Si at the bcc Mo Σ13 (431)[-111] symmetric tilt boundary, one segregated atom for every 1.01 nm² of boundary
functional: PBEsol
remark: the same calculation in r2SCAN missed its lab check
lowest segregation energy, referenced to a substitutional site in bulk Mo (negative values favour segregation): -0.70 eV

Ag at the coincidence interface of Mo(001) with TiN(001), substituting for Mo 1.8 Å from the interface plane, one solute atom per 0.79 nm², matched at 8:9 surface cells, rotated by 45°, TiN strained by -0.7% and -0.7%
functional: r2SCAN
remark: not checked against measurements; an idealized interface, with no sites tried inside the TiN
solute segregation energy, referenced to a substitutional site in bulk Mo (negative values favour segregation): -2.30 eV

Ti at the Mo/SiO2 coincidence phase boundary, (110) plane of Mo against the O-terminated (0001) plane of α-quartz SiO2, solute coverage 1 atom per 1.19 nm², 17:6 coincidence cell, 4.7° rotation, SiO2 strained -0.9% and -4.3%
functional: r2SCAN
remark: not checked against measurements; an idealized interface, with no sites tried inside the SiO2; the partner has distorted
lowest segregation energy, referenced to a substitutional site in bulk Mo (negative values favour segregation): -0.95 eV